Simulation summary

## amorphous indium-zinc oxide (2:1 In:Zn), O vacancy holding two H (charge +1; as two H on metals; the missing O was bonded to 2 In and 2 Zn; nearest metals Zn at 2.1 Å, In at 2.3 Å, In at 2.5 Å, In at 3.0 Å and Zn at 3.3 Å)
r2SCAN results
remark: not checked against measurements; a learned potential made the glass; the structure isn't a minimum in HSE06; this form is never the stable one in HSE06
spin PR (fraction of the ~170-atom supercell): 0.165